Computed values

## CsRbIn2I4 in C2, No. 5
hybrid DFT (HSE06) results
remark: doubtful: it includes the strain energy of another functional's geometry
energy of mixing from CsInI2 and RbInI2 in the C2/c structure: 3.508 meV/atom